First-principles data

Calculations on a free-standing (100) film of 6 cation layers cut from monoclinic (P21/c) Hf0.5Zr0.5O2 (Hf and Zr in alternate planes, 1×2 cell, bare) with HSE06 on r2SCAN+rVV10 geometries (remark: not checked against measurements; the k-mesh can miss a band edge) yield an average ionization potential of the two surfaces of 8.25 eV, an average electron affinity (EA) of the top and bottom surfaces of 3.20 eV and a calculated energy band gap (counting any surface states) of 5.05 eV.
Calculations on a polar o-phase (Pca21) ZrO2 (101) film with 12 layers of metal ions and vacuum on both sides (polar axis [001], adsorbed species: OH⁻ (positive face) and H⁺ (negative face), 1 each per 37 Å²) with one-shot HSE06 on r2SCAN+rVV10 orbitals and geometries (remark: not checked against measurements; sensitive to the arrangement of H; the k-mesh can miss a band edge) yield an ionization potential (IP) on the positive-polarization side of 6.98 eV, an ionization potential of the negatively polarized surface of 6.76 eV, an electron affinity (positive polarization face) of 1.81 eV, an electron affinity (negative polarization face) of 1.59 eV and a calculated energy band gap (counting any surface states) of 5.17 eV.
Calculations on a polar o-phase (Pca21) HfO2 (011) film with 8 layers of metal ions and vacuum on both sides (polarization along c, H2O adsorbed on both sides, 2 per side per 37 Å² surface cell) with r2SCAN+rVV10 (remark: the same calculation in HSE06 missed its lab check; sensitive to the arrangement of H; the k-mesh can miss a band edge) yield an IP (bulk VBM, P⁺ surface) of 4.69 eV and a bulk-based ionization potential (IP) of the negative polar face of 7.13 eV.
Calculations on a free-standing (100)-oriented anatase TiO2 film (I41/amd, 8 cation layers thick) (2×1 supercell, 4 HF adsorbed on each surface per 72 Å² cell) with one-shot HSE06 on r2SCAN+rVV10 orbitals and geometries (remark: not checked against measurements; sensitive to the arrangement of H; the k-mesh can miss a band edge) yield an average ionization potential of the two surfaces of 8.73 eV.